Computed values

formula; space group; functional; ε(0)
ZnMgO₂; R3̄m; LDA; 15.0